We ran r2SCAN ΔSCF on r2SCAN+rVV10 geometries on an F atom (bonded to W, and to Hf of the surface; one of 3 alike) of intact adsorbed WF6 on hydroxylated m-HfO$_{2}$(-111) with terminal and bridging OH coverages of 2.3 and 2.3 nm⁻² (adsorbate coverage of 0.76 per nm²) (remark: its lab check passed, but had no case like this) and found that its core-level F 1s binding energy (from the vacuum level of the adsorbate-free surface, calibrated to one measured line) is 690.08 eV. We ran r2SCAN ΔSCF on r2SCAN+rVV10 geometries on an F atom (bonded to Al of the surface) of reacted HF (split into F (on Al) and H (on O)) on amorphous Al2O3 with 7.2 OH per nm² (coverage 0.90 per nm²) (remark: its lab check passed, but had no case like this; one small patch, and a learned potential made the glass; the surface is metastable, as it has a lower form; other products may be lower) and found that its core-level F 1s binding energy (from the vacuum level of the adsorbate-free surface, calibrated to one measured line) is 689.92 eV. We ran r2SCAN ΔSCF on r2SCAN+rVV10 geometries on an F atom (in C4F6; bonded to C; F-C 1.31 Å; one of 3 alike) of reacted hexafluorobutadiene (turned into C5H3F6 (with CH3 from the slab, on Si)) on α-cristobalite SiO2(101) with 4.9 Si-CH3 per nm² (coverage 0.61 per nm²) (remark: its lab check passed, but had no case like this; other products may be lower) and found that its core-level F 1s binding energy (from the vacuum level of the adsorbate-free surface, calibrated to one measured line) is 693.37 eV. When a surface F atom (bonded to Hf of the adsorbate; 0.1 Å above the adsorbate-free surface's top heavy atom) beside reacted HfCl4 (split into Cl3FHf (with F from the slab, on F) and Cl (on Si)) on Si(111):F with a single F on every topmost Si atom (adsorbate coverage of 0.87 per nm²) is calculated with HSE06 ΔSCF on r2SCAN+rVV10 geometries (remark: its lab check passed, but had no case like this; an idealized termination; other products may be lower), the core-level F 1s binding energy (from the vacuum level of the adsorbate-free surface, calibrated to one measured line) is 691.16 eV.